Formula & Space group & System & Method & Remark & Result \\
\hline
triclinic CdGeO$_{7}$SiSn & P1, no. 1 & biaxially strained by -2% in the (001) plane & PBE & - & E(ε) − E(0) 7.041 meV per atom; mean in-plane stress σ$_{∥}$ (positive = tensile) -4.239 GPa \\
Nb2O5 & Pmmn & +2% uniaxial strain along [001] & CHGNet 0.3.0 (machine-learned potential) & - & E(ε) − E(0) 1.494 meV per atom; stress along the uniaxial loading direction (positive for tension) 1.840 GPa \\
TiSi2O6 & C2 & -2% uniaxial strain along [010] & rigid-ion Morse (force field) & - & E(ε) − E(0) 1.074 meV per atom; stress along the uniaxial loading direction (positive for tension) -1.211 GPa \\
trigonal MnOSZn & P3m1, no. 156 & -1.5% axial strain in the [0001] direction & SevenNet-l3i5 (machine-learned potential) & - & E(ε) − E(0) 0.760 meV per atom; stress along the uniaxial loading direction (positive for tension) -0.948 GPa \\
Al8P4Sb3As & R3m & -4.5% biaxial strain in the (0001) plane & LDA & doubtful: it includes the strain energy of another functional's geometry & E(ε) − E(0) 32.84 meV per atom \\
rhombohedral CN$_{4}$Ti$_{5}$ & R-3m, no. 166 & biaxially strained by -2% in the (0001) plane & GFN1-xTB (tight binding) & - & E(ε) − E(0) 9.095 meV per atom; mean in-plane stress σ$_{∥}$ (positive = tensile) -8.889 GPa \\
cooperite (PtS) & - & +3% biaxial (100) strain at constant perpendicular cell length & rev-vdW-DF2 & - & E(ε) − E(0) 36.24 meV per atom; mean in-plane stress σ$_{∥}$ (positive = tensile) 9.399 GPa \\
rhombohedral Cl$_{4}$CsK$_{3}$ & R-3m, no. 166 & -1.6% axial strain in the [11-20] direction & SevenNet-l3i5+D3(BJ) (machine-learned potential) & - & E(ε) − E(0) 0.458 meV per atom; stress along the uniaxial loading direction (positive for tension) -0.275 GPa \\
Cs$_{2}$I$_{6}$Sn double perovskite & - & biaxially strained by -0.5% in the (110) plane & PBE & - & E(ε) − E(0) 0.104 meV per atom; mean in-plane stress σ$_{∥}$ (positive = tensile) -0.069 GPa \\
tetragonal GeO$_{8}$Si$_{2}$Zr & I-4, no. 82 & +1.5% biaxial (001) strain at constant perpendicular cell length & SevenNet-0+D3(BJ) (machine-learned potential) & - & E(ε) − E(0) 6.784 meV per atom; mean in-plane stress σ$_{∥}$ (positive = tensile) 7.561 GPa \\
W2S3Te & Imm2 & +1% uniaxial strain along [100] & rev-vdW-DF2 & - & E(ε) − E(0) 1.201 meV per atom; stress along the uniaxial loading direction (positive for tension) 1.874 GPa \\
rhombohedral SeTeZn$_{2}$ & R3m, no. 160 & biaxially strained by -1.2% in the (0001) plane & PBEsol & - & E(ε) − E(0) 3.365 meV per atom \\
WMoCuAl$_{5}$ & P4/mmm, tetragonal & ε$_{biax}$ = -0.8% in the (001) plane & LDA & - & E(ε) − E(0) 2.326 meV per atom; mean in-plane stress σ$_{∥}$ (positive = tensile) -3.375 GPa \\
rock salt PbTe & - & -1% axial strain in the [001] direction & GFN1-xTB (tight binding) & - & E(ε) − E(0) 3.126 meV per atom; stress along the uniaxial loading direction (positive for tension) -3.387 GPa \\
defect chalcopyrite Ga$_{2}$HgS$_{4}$ & - & -1% axial strain in the [001] direction & CHGNet 0.3.0 (machine-learned potential) & - & E(ε) − E(0) 0.101 meV per atom; stress along the uniaxial loading direction (positive for tension) -0.157 GPa \\
trigonal CdS$_{2}$SeZn$_{2}$ & P3m1, no. 156 & +2.4% biaxial (0001) strain at constant perpendicular cell length & Stillinger-Weber (force field) & - & E(ε) − E(0) 14.04 meV per atom; mean in-plane stress σ$_{∥}$ (positive = tensile) 4.088 GPa \\